Calculated properties

Within HSE06 on r²SCAN geometries, Si-site V impurity at the 30-degree Shockley partial dislocation in cubic elemental silicon in Fd$\bar{3}$m (Burgers vector 1/6⟨112⟩, line along ⟨110⟩, glide plane (111), core structure: glide set, with its core atoms paired along the line, one defect per 15.4 Å of line) (remark: the same calculation in r2SCAN missed its lab check; for the charge and state that HSE06 prefers) is found to have a dislocation binding energy of the defect with charge -1, positive if attractive of 0.53 eV and a dislocation binding energy of the defect with charge 0, positive if attractive of 0.85 eV.
one Li atom on free-standing monolayer 1T-HfS2 with one S vacancy in the upper face (where it lands from above) was studied in r²SCAN+rVV10 (remark: this method missed its lab check), where its out-of-plane position relative to the sheet center plane equals 2.44 Å.
Within scalar-relativistic LDA, an isolated pair of neutral S and Au atoms (lowest electronic state found, head-on collision, by centre-of-mass energy) (remark: not checked against measurements) is found to have a distance of closest approach r$_{0}$ at E = 1 eV of 1.666 Å, a distance of closest approach r$_{0}$ at E = 3 eV of 1.609 Å, a distance of closest approach r$_{0}$ at E = 10 eV of 1.479 Å, a distance of closest approach r$_{0}$ at E = 30 eV of 1.295 Å, a distance of closest approach r$_{0}$ at E = 100 eV of 1.054 Å and a distance of closest approach r$_{0}$ at E = 300 eV of 0.832 Å.
the reaction Ga(NH$_{3}$)(g) + e⁻ → Ga(g) + NH$_{3}$⁺(g) + 2e⁻ was studied in B2GP-PLYP-D3(BJ)//ωB97X-D3(BJ) (remark: not checked against measurements), where its thermodynamic threshold energy at 0 K equals 10.41 eV.